Computed values

Compound & Space group & Case & Theory & Distance from the dopant's acceptor transition level to the nearer of the VBM and CBM [eV] \\
\hline
monoclinic PbMg$_{4}$Zn$_{14}$Sn$_{3}$Te$_{2}$O$_{32}$ & C2, No. 5 & Zn-site Li (LiZn) & derived from HSE06, and from the study of a defect (r²SCAN, against HSE06's band edges, with one trapped carrier's self-interaction removed) & 1.01 \\
tetragonal GeS$_{2}$ & I$\bar{4}$2d, No. 122 & Ge-site Ga (GaGe) & derived from HSE06, and from the study of a defect (r²SCAN, against HSE06's band edges, with one trapped carrier's self-interaction removed) & 1.88 \\
monoclinic NaAgAl$_{2}$O$_{4}$ & Pc, No. 7 & Al-site Be (BeAl) & derived from HSE06, and from the study of a defect (r²SCAN, against HSE06's band edges, with one trapped carrier's self-interaction removed) & 1.57 \\
monoclinic Ca$_{5}$Ge$_{3}$O$_{11}$ & C2/m, No. 12 & Ca-site Na (NaCa) & derived from HSE06, and from the study of a defect (r²SCAN, against HSE06's band edges, with one trapped carrier's self-interaction removed) & 1.49 \\